Computed values

With r2SCAN, we obtain for MnNi<sub>2</sub>Te<sub>3</sub> [P2<sub>1</sub>/m, no. 11] an epitaxial strain on Ge(001) (best simple match) of 4.4 %.
Calculations on B<sub>2</sub>BaO<sub>6</sub>Zr [R-3c, no. 167] with r2SCAN yield an epitaxial strain on Ge(001) (best simple match) of 9.7 %.